Calculated properties

| formula | case | theory | remark | result |
|---|---|---|---|---|
| aqueous acid attack by H3O⁺ on cluster-modeled SiGe (Ge(SiH3)2(OH)-SiH3) with hydrolytic Ge-Si bond rupture | 3 further explicit waters, etchant at 1 mol/L, direct path with no adduct | ωB97M-V/SMD//B3LYP-D4 | this method missed its lab check; probably too high, as the hydronium must stay beside the bond | electronic energy ΔE of the prereaction complex referenced to the free reactants -44.5 kJ/mol; ΔE_elec of the TS relative to the reactant asymptote, Ge-O forms, Ge-Si breaks, one H transfers 132.0 kJ/mol; ΔEel(separated reactants → product complex) -45.2 kJ/mol |
| the aqueous cleavage of the Si-C bond of Si(OH)3-CH3 (a cluster model of a low-k organosilicate) by water | 1 further explicit water, in pure water, direct path with no adduct | ωB97M-V/SMD//B3LYP-D4 | this method missed its lab check | electronic energy ΔE of the prereaction complex referenced to the free reactants -32.0 kJ/mol; ΔE_elec of the TS relative to the reactant asymptote, Si-O forms, Si-C breaks, one H transfers 169.7 kJ/mol; ΔEel(separated reactants → product complex) -107.6 kJ/mol |
| oxidative attack of ClO⁻ on the Si–Si bond of the SiF3–SiH3 cluster model of Si in water | 3 further explicit waters, etchant at 1 mol/L, multistep oxidation | ωB97M-V/SMD//B3LYP-D4 | this method missed its lab check | electronic energy ΔE of the prereaction complex referenced to the free reactants -32.9 kJ/mol; ΔE_elec of the intermediate (adduct) vs. separated reactants -96.7 kJ/mol; electronic energy of the second transition state relative to the separated reactants (2 Si-O bonds form, Si-Si breaks, O-Cl breaks and 2 H transfers) -31.1 kJ/mol; ΔEel(separated reactants → product complex) -588.2 kJ/mol |
| water-induced Al–N bond scission in aqueous Al(NH2)2(NH3)-NHAl(NH2)2(NH3) (a molecular model of AlN) | 3 further explicit waters, in pure water, hydrolysis | ωB97M-V/SMD//B3LYP-D4 | this method missed its lab check; includes the metal's uptake of water; the metal may hold too few waters; forms with a further bridge, which can be much lower, were left out | electronic energy ΔE of the prereaction complex referenced to the free reactants -291.5 kJ/mol; electronic barrier to Al–N bond scission measured from the separated reactants -252.8 kJ/mol; ΔEel(separated reactants → product complex) -299.6 kJ/mol |
| aqueous acid attack by H3O⁺ on cluster-modeled SiO2 (Si(OSiH3)F2-OSiH3) with hydrolytic Si-O bond rupture | 6 further explicit waters, etchant at 1 mol/L, associative path | ωB97M-V/SMD//B3LYP-D4 | this method missed its lab check; probably too high, as the hydronium must stay beside the bond | electronic energy ΔE of the prereaction complex referenced to the free reactants -32.2 kJ/mol; TS1 electronic energy relative to the free reactants (Si-O bond forms) -20.8 kJ/mol; Eel(INT1, adduct) − Eel(separated reactants) -32.1 kJ/mol; electronic energy of TS2 (H transfer) relative to the separated reactants -25.6 kJ/mol; Eel(INT2, adduct) − Eel(separated reactants) -36.0 kJ/mol; electronic energy change from the separated reactants to transition state 3 (hydrogen transfer) -16.0 kJ/mol |
| Si-Si oxidation in SiH(SiH3)F-SiH3 (Si cluster model) by aqueous H2O2 + HF | 3 further explicit waters, etchant at 1 mol/L, its parts already together, multistep oxidation | ωB97M-V/SMD//B3LYP-D4 | this method missed its lab check; a structure keeps a stray imaginary mode | electronic energy ΔE of the prereaction complex referenced to the free reactants -26.6 kJ/mol |
| oxidation of the Si–Ge bond in the SiGe cluster model SiF3-Ge(GeH3)3 by HO2⁻ in water | 3 further explicit waters, etchant at 1 mol/L, multistep oxidation | ωB97M-V/SMD//B3LYP-D4 | this method missed its lab check | electronic energy ΔE of the prereaction complex referenced to the free reactants -31.1 kJ/mol; ΔE_elec of the intermediate (adduct) vs. separated reactants -123.1 kJ/mol; Eel(TS2) − Eel(separated reactants) for Ge-O bond formation, Si-Ge and O-O bond cleavage and H transfer -79.2 kJ/mol; ΔEel(separated reactants → product complex) -582.5 kJ/mol |
| the aqueous oxidation of the Si-Si bond of SiF3-SiH3 (a cluster model of silicon) by H2O2 with F⁻ | 3 further explicit waters, etchant at 1 mol/L, its parts already together, multistep oxidation | ωB97M-V/SMD//B3LYP-D4 | this method missed its lab check | electronic energy ΔE of the prereaction complex referenced to the free reactants -27.5 kJ/mol; Eel(INT1, adduct) − Eel(separated reactants) -84.5 kJ/mol; electronic energy of the second transition state relative to the separated reactants (Si-O forms and 2 H transfers) -43.2 kJ/mol; Eel(INT2, adduct) − Eel(separated reactants) -49.3 kJ/mol; electronic energy of the third transition state relative to the separated reactants (Si-O forms, Si-Si breaks, O-O breaks and H transfer) -29.1 kJ/mol; ΔEel(separated reactants → product complex) -644.2 kJ/mol |
| aqueous Zn-Se scission with HBr as the etching species (Zn(OH)(H2O)2-SeH cluster for ZnSe) | 3 further explicit waters, etchant at 1 mol/L, its parts already together, a path on which the metal first binds the new group | ωB97M-V/SMD//B3LYP-D4 | this method missed its lab check; includes the metal's uptake of water; the metal may hold too few waters | electronic energy ΔE of the prereaction complex referenced to the free reactants -132.2 kJ/mol; TS1 electronic energy relative to the free reactants (Zn-Br bond forms) -126.4 kJ/mol; relative electronic energy of the intermediate with the bond uncleaved and a new ligand other than water at the metal center (separated reactants = 0) -152.3 kJ/mol; TS2 electronic energy (Zn-Se bond breaks, vs. free reactants) -97.3 kJ/mol; ΔEel(separated reactants → product complex) -106.5 kJ/mol |
| aqueous Ge-Se scission with HBr as the etching species (GeH2(OH)-SeGeH3 cluster for GeSe) | 3 further explicit waters, etchant at 1 mol/L, its parts already together, direct path with no adduct | ωB97M-V/SMD//B3LYP-D4 | this method missed its lab check | electronic energy ΔE of the prereaction complex referenced to the free reactants -46.2 kJ/mol; ΔEel(separated reactants → product complex) -5.0 kJ/mol |
| the aqueous cleavage of the Sn-O bond of Sn(OH)3-OGa(OH)2(H2O) (a cluster model of an oxide of In, Ga, Zn or Sn, such as IGZO or ITO) by acid hydrolysis with H3O⁺ | 3 further explicit waters, etchant at 1 mol/L, hydrolysis | ωB97M-V/SMD//B3LYP-D4 | this method missed its lab check; includes the metal's uptake of water; the metal may hold too few waters; forms with a further bridge, which can be much lower, were left out | electronic energy ΔE of the prereaction complex referenced to the free reactants -165.4 kJ/mol; electronic barrier to Sn–O bond scission measured from the separated reactants -120.4 kJ/mol |
| HF-induced Si–Si bond breaking in the water-solvated silicon model cluster SiF3-SiF3 | 3 further explicit waters, etchant at 1 mol/L, associative path | ωB97M-V/SMD//B3LYP-D4 | this method missed its lab check | electronic energy ΔE of the prereaction complex referenced to the free reactants -59.8 kJ/mol; ΔEel(separated reactants → TS1, Si–F formation + H transfer) -57.8 kJ/mol; Eel(INT1, adduct) − Eel(separated reactants) -94.6 kJ/mol; electronic energy ΔE of intermediate 2 (after bond scission, with a new group bound to the centre) referenced to the free reactants -38.6 kJ/mol; electronic energy of the third TS with respect to the isolated reactants, Si-O bond forming coupled with H transfer -37.0 kJ/mol; ΔEel(separated reactants → product complex) -198.8 kJ/mol |
| the aqueous cleavage of the W-O bond of WO2(OH)-OWO2OH (a cluster model of WO3) by HF2⁻ | 3 further explicit waters, etchant at 1 mol/L, a path on which the metal first binds the new group | ωB97M-V/SMD//B3LYP-D4 | this method missed its lab check; includes the metal's uptake of water; the metal may hold too few waters; forms with a further bridge, which can be much lower, were left out | electronic energy ΔE of the prereaction complex referenced to the free reactants -127.9 kJ/mol; relative electronic energy of IM1 with the bond uncleaved and a new non-water group on the metal center (separated reactants as zero) -174.5 kJ/mol; ΔE(TS2) relative to separated reactants, W-F bond formation with H transfer -138.8 kJ/mol; electronic energy of the second reaction intermediate referenced to the free reactants (before bond cleavage, metal bearing a new non-water ligand) -198.8 kJ/mol; ΔEel of the W–O bond-breaking transition state TS3 vs. separated reactants -136.3 kJ/mol |
| Si–Si bond-breaking reaction in H2O solution between the OH⁻ anion and a corner Si(OH)-Si unit of the H-saturated Si10 cage representing a silicon (111) facet | 3 further explicit waters, etchant at 1 mol/L, associative path | ωB97M-V/SMD//B3LYP-D4 | this method missed its lab check | electronic energy ΔE of the prereaction complex referenced to the free reactants -82.3 kJ/mol; ΔEel(separated reactants → TS1, Si–O formation + H transfer) -32.7 kJ/mol; ΔE_elec of the intermediate (adduct) vs. separated reactants -67.3 kJ/mol; TS2 electronic energy relative to separated reactants (Si-Si bond breaking, H transfer) -25.8 kJ/mol; ΔEel(separated reactants → product complex) -145.2 kJ/mol |
| Si–Si bond breaking by HF attack on SiH(SiH3)2-SiH3 in water (cluster model for Si) | no further explicit waters, etchant at 1 mol/L, direct path with no adduct | ωB97M-V/SMD//B3LYP-D4 | this method missed its lab check | electronic energy ΔE of the prereaction complex referenced to the free reactants -8.4 kJ/mol; electronic energy of the transition state relative to the separated reactants (Si-F forms, Si-Si breaks and H transfer) 160.3 kJ/mol; ΔEel(separated reactants → product complex) -95.4 kJ/mol |
| Si–C bond cleavage in the SiC or SiCO cluster model Si(OH)2F-CH2SiH3 by H3PO4 in aqueous solution | 3 further explicit waters, etchant at 1 mol/L, associative path | ωB97M-V/SMD//B3LYP-D4 | this method missed its lab check | electronic energy ΔE of the prereaction complex referenced to the free reactants -42.4 kJ/mol; TS1 electronic energy relative to the free reactants (Si-O bond forms) -28.0 kJ/mol; ΔE_elec of the intermediate (adduct) vs. separated reactants -29.9 kJ/mol; second-transition-state electronic energy ΔE measured from the isolated reactants (Si–C bond scission accompanied by 2 H transfers) 99.1 kJ/mol; ΔEel(separated reactants → product complex) -115.1 kJ/mol |
| aqueous-phase Si–N bond breaking by H3PO4 in silicon nitride modeled by the Si(OH)3-NH2 cluster | 6 further explicit waters, etchant at 1 mol/L, associative path | ωB97M-V/SMD//B3LYP-D4 | this method missed its lab check | electronic energy ΔE of the prereaction complex referenced to the free reactants -80.7 kJ/mol; ΔE_elec of the intermediate (adduct) vs. separated reactants -108.5 kJ/mol; TS2 electronic energy (Si-N bond breaks, vs. free reactants) -71.4 kJ/mol; ΔEel(separated reactants → product complex) -143.9 kJ/mol |
| Si–Ge oxidation by H2SO5(aq) in SiGe modeled as the SiH(GeH3)2-GeH3 cluster | 3 further explicit waters, etchant at 1 mol/L, its parts already together, one-step oxidation | ωB97M-V/SMD//B3LYP-D4 | this method missed its lab check | electronic energy ΔE of the prereaction complex referenced to the free reactants -25.8 kJ/mol; electronic energy of the transition state relative to the separated reactants (Si-O forms, Ge-O forms, Si-Ge breaks, O-O breaks and 2 H transfers) 93.2 kJ/mol; ΔEel(separated reactants → product complex) -458.8 kJ/mol |
| Si-Si bond rupture of Si(OH)2-Si under attack by F⁻ (with NH4⁺) in aqueous solution, on an edge of a ten-atom cage of silicon with H caps, as on a (100) face (cluster model) | 3 further explicit waters, etchant at 1 mol/L, its parts already together, associative path | ωB97M-V/SMD//B3LYP-D4 | this method missed its lab check | electronic energy ΔE of the prereaction complex referenced to the free reactants -60.8 kJ/mol; TS1 electronic energy relative to the free reactants (Si-F bond forms) -36.2 kJ/mol; Eel(INT1, adduct) − Eel(separated reactants) -52.3 kJ/mol; electronic energy of the second transition state (Si–Si bond breaking) with respect to the isolated reactants -44.2 kJ/mol; electronic energy ΔE of intermediate 2 (after bond scission, with a new group bound to the centre) referenced to the free reactants -57.5 kJ/mol; electronic energy change from the separated reactants to transition state 3 (hydrogen transfer) -31.8 kJ/mol |
| HF2⁻-induced Si–C bond scission in Si(OH)3–CH3 (low-k OSG cluster model) in aqueous solution | 2 further explicit waters, etchant at 1 mol/L, associative path | ωB97M-V/SMD//B3LYP-D4 | this method missed its lab check | electronic energy ΔE of the prereaction complex referenced to the free reactants -51.1 kJ/mol; TS1 electronic energy relative to the free reactants (Si-F bond forms) 1.2 kJ/mol; ΔE_elec of the intermediate (adduct) vs. separated reactants -20.9 kJ/mol; ΔE(TS2, Si–C cleavage + H transfer) vs. separated reactants 94.4 kJ/mol; ΔEel(separated reactants → product complex) -138.5 kJ/mol |
| aqueous cleavage of the Si-O bond of Si(OH)3-OCH3 (a cluster model of deposited SiO2) by water (helped by H3PO4) | 3 further explicit waters, etchant at 1 mol/L, associative path | ωB97M-V/SMD//B3LYP-D4 | this method missed its lab check | electronic energy ΔE of the prereaction complex referenced to the free reactants -48.1 kJ/mol; ΔEel(separated reactants → TS1, Si–O formation + H transfer) 0.6 kJ/mol; ΔE_elec of the intermediate (adduct) vs. separated reactants -16.7 kJ/mol; ΔE(TS2, Si–O cleavage + H transfer) vs. separated reactants -2.9 kJ/mol; ΔEel(separated reactants → product complex) -54.5 kJ/mol |
| the aqueous cleavage of the Si-O bond of Si(OH)3-OH by H3PO4 | 6 further explicit waters, etchant at 1 mol/L, associative path | ωB97M-V/SMD//B3LYP-D4 | this method missed its lab check | electronic energy ΔE of the prereaction complex referenced to the free reactants -47.9 kJ/mol; TS1 electronic energy relative to the free reactants (Si-O bond forms) -8.2 kJ/mol; Eel(INT1, adduct) − Eel(separated reactants) -22.3 kJ/mol; electronic energy of TS2 (H transfer) relative to the separated reactants -4.3 kJ/mol; Eel(INT2, adduct) − Eel(separated reactants) -23.4 kJ/mol; ΔEel of the Si–O bond-breaking transition state TS3 vs. separated reactants -16.9 kJ/mol |
| aqueous cleavage of the Si-Si bond of SiH(OH)-Si on an edge of a ten-atom cage cut from silicon and capped with H, as on a (100) face (a cluster model of silicon) by acid hydrolysis with H3O⁺ | 3 further explicit waters, etchant at 1 mol/L, direct path with no adduct | ωB97M-V/SMD//B3LYP-D4 | this method missed its lab check; probably too high, as the hydronium must stay beside the bond | electronic energy ΔE of the prereaction complex referenced to the free reactants -37.9 kJ/mol; electronic energy of the first transition state relative to the separated reactants (Si-O forms, Si-Si breaks and H transfer) 59.1 kJ/mol; ΔEel(INT, bond cleaved, new group on the central atom) vs. separated reactants 55.1 kJ/mol; electronic energy of the transition state involving 2 hydrogen transfers (TS2) referenced to the infinitely separated reactants 64.3 kJ/mol; ΔEel(separated reactants → product complex) -93.3 kJ/mol |
| aqueous cleavage of the Ge-O bond of Ge(GeH3)2(OH)-OGeH3 (a cluster model of germanium's native oxide) by acid hydrolysis with H3O⁺ | 3 further explicit waters, etchant at 1 mol/L, associative path | ωB97M-V/SMD//B3LYP-D4 | this method missed its lab check | electronic energy ΔE of the prereaction complex referenced to the free reactants -58.4 kJ/mol; TS1 electronic energy relative to the free reactants (Ge-O bond forms) -40.6 kJ/mol; ΔE_elec of the intermediate (adduct) vs. separated reactants -49.6 kJ/mol; ΔE(TS2, Ge–O cleavage + H transfer) vs. separated reactants -30.0 kJ/mol; ΔEel(separated reactants → product complex) -53.8 kJ/mol |